DFT results

When CsNdNb2O7 (No. 123) is calculated with r²SCAN, the mass density is 5.58 g/cm³ and the energy above the convex hull of competing phases is 41 meV per atom.
We ran GGA-PBE on BaEu2SiO5 (I4/mcm) and found that its ΔH_f is -2.9 eV atom⁻¹.
When PrNi3Ge2 (No. 191) is calculated with GGA-PBE, the mass density is 8.03 g/cm³, the energy above the convex hull of competing phases is 100 meV per atom and the DOS at E_F is 1.10 per eV per atom.
We ran r²SCAN on Y3AsTe2Cl2 (Cmmm) and found that its ΔH_f is -2.0 eV atom⁻¹.
When IrAsTe (No. 198) is calculated with r²SCAN, the ΔH_f is -0.5 eV atom⁻¹.
We ran r²SCAN+U on BiMn2O2(PO4) (Pnma) and found that its largest atom-resolved magnetic moment is 4.18 μ_B, its saturation magnetisation μ_0M_s is 0.00 T and its min(E_non-FM) − E_FM is -14 meV per magnetic atom.
We ran r²SCAN on PbSn2O5 (C2/m) and found that its mass density is 8.01 g/cm³ and its cohesive energy E_c is 4.63 eV atom⁻¹.
When cubic double perovskite barium zinc tungstate is calculated with r²SCANh, the calculated bandgap is 4.3 eV.
We ran r²SCAN+U on Sr2CoMnO6 (No. 139) and found that its net spin moment is 0.7 μB per atom.
When Li2NiAl2O5 (No. 8) is calculated with r²SCAN, the volume is 8 Å³/atom.
We ran r²SCAN on SrAlSiN3 (Cc) and found that its net spin moment is 0.0 μB per atom.
We ran G₀W₀@r²SCAN on Li3TaS4 (No. 31) and found that its calculated E_g,dir − E_g (G0W0, no excitonic effects) is 0.07 eV.